crystal & space group & case & theory & remark & result \\
\hline
the reaction CoCp2* → Co(cyclo[CCHCHCHCH])(Cp)* + H* on Co/Si-terminated CoSi(100) precovered with 6.4 Cl per nm² & - & 1.56 nm² cell & harmonic transition-state theory on r2SCAN+rVV10//rev-vdW-DF2 & the same calculation in rev-vdW-DF2 missed its lab check on clean surfaces' barriers; any barrier to entering the layer is left out; the slab's lower magnetic state isn't used; may be too fast, as any rise to the separated fragments isn't counted & log10 of the reactive sticking coefficient at 300 °C, neglecting site blocking by the layer 0.0 \\
polar Pca2_1 Hf0.5Zr0.5O2(001) slab between the (110) faces of two tungsten electrodes shorted together & - & 8 cation planes thick, ordered alloy, bcc W strained to fit the film, abrupt single-domain model, polarization counted from cubic fluorite, with V in place of all the outermost cations and 1/2 O added for each outermost cation at its top interface, polarized away from the top interface, planes counted from the interface that the polarization points away from & r2SCAN+rVV10 & not checked against measurements & cation–anion polar displacement along the film normal in cation plane 7 0.30 angstrom \\
Co & Fm-3m & A step (close-packed, with a square microfacet) on the (111) surface, unreconstructed, one layer high, from the vicinal (557) surface with terraces 12.0 Å wide & LDA on rescaled PBEsol geometries & such dipoles came out smaller than the few measured ones & electric dipole moment of one repeat length of step (positive for work function change ΔΦ < 0) 0.204 D \\
perovskite CaTiO3 with 1 La for Ca and 1 K for Ca in 8 formula units & - & lowest arrangement found, stress-free, space group R3, pseudocubic axes a ≤ b ≤ c & PBEsol on r2SCAN+rVV10 geometries & not checked against measurements & mean Ca Born charge Z* parallel to a 2.54 e; avg. Ca Born effective charge (BEC, bb component) 2.54 e; average dynamical effective charge of calcium in the c direction 2.54 e; mean La Born charge Z* parallel to a 4.14 e; avg. La Born effective charge (BEC, bb component) 4.14 e; average dynamical effective charge of lanthanum in the c direction 4.14 e \\
amorphous mixed oxide of indium, gallium and zinc in the atomic proportions 1:4:1 & - & O atom (neighbours Ga at 1.82 Å (which has 4 O), In at 2.17 Å (6 O), Ga at 2.24 Å (5 O); 3.92 Å from the defect) at an O vacancy (charge +2; the missing O was bonded to 2 Ga and 1 Zn; nearest metals Ga at 2.2 Å, Zn at 2.5 Å, Ga at 2.9 Å, Ga at 3.0 Å and Ga at 3.2 Å) & HSE06 ΔSCF on r2SCAN geometries & not checked against measurements; a learned potential made the glass; includes a lasting rearrangement of the glass; without the cell's charged background, about 0.2 eV higher per unit of positive charge & O 1s XPS binding energy shift vs. the mean over O atoms in the defect-free film -0.52 eV \\
a shorted capacitor of polar (Pca21) Hf0.5Zr0.5O2 (001) between Mo(110) electrodes & - & 8 cation planes thick, ordered alloy, bcc Mo strained to fit the film, abrupt single-domain model, polarization counted from cubic fluorite, with Sr in place of all the outermost cations and 1 O removed for each outermost cation at its top interface, at the top electrode & RPBE on r2SCAN+rVV10 geometries & the same calculation in r2SCAN+rVV10 missed its lab check; includes any change in the interface's bonding & switching-induced shift of the electron injection barrier (P away from minus toward the electrode) -0.38 eV \\
IGZO & P2/m & Zn_{Ga}–V_{Ga} complex, ordered cations, spin moment of 0 μB in the -2 charge state and 1 μB in the -3 charge state, with the -2 state in a metastable geometry & HISS + one-dimensional multiphonon theory with HSE06 coupling & one charge is never the lowest (negative U); may be a broken-symmetry spin state; a lower electronic state was found; the pair isn't bound at some charges; the carrier changes its orbital on the way; from an extrapolated curve; near or past the s-wave limit, so it only shows fast capture; such values missed their lab check badly, and real capture can be far faster & σ_p (direct multiphonon, 300 K, q = -3) 5.1e-14 cm² \\
vacancy-compensated Mg-doped Pca2₁ Hf0.25Zr0.75O2, Mg on 6.25% of cation sites and vacancies on 3.12% of O sites & - & stress-free, one Zr23Hf7Mg2O62 SQS, monodomain, 1 = long axis, 3 = polarization direction with fluorite as the nonpolar reference & r2SCAN+rVV10 & not checked against measurements & piezoelectric tensor component e33 -0.77 C/m2; piezoelectric tensor component e31 -0.55 C/m2; piezoelectric tensor component e32 -1.20 C/m2; piezoelectric tensor component e15 0.01 C/m2; piezoelectric tensor component e24 0.73 C/m2 \\